1. an adlayer of atomic Zn on Ru(0001), 1.02 nm² cell: optB88-vdW//rev-vdW-DF2 (remark: not checked against measurements) integral adsorption energy per adsorbate at 1.0 nm⁻² (negative if bound) -1.59 eV, integral adsorption energy per adsorbate at 15.7 nm⁻² (negative if bound) -1.82 eV
2. N(CH3)3 adsorbed on Rh(111), simulation cell of 1.01 nm² in the surface plane: r²SCAN+rVV10//rev-vdW-DF2 (remark: the slab's lower magnetic state isn't used) integral adsorption energy per adsorbate at 1.0 nm⁻² (negative if bound) -1.60 eV, integral adsorption energy per adsorbate at 2.0 nm⁻² (negative if bound) -1.39 eV, integral adsorption energy per adsorbate at 3.0 nm⁻² (negative if bound) -1.20 eV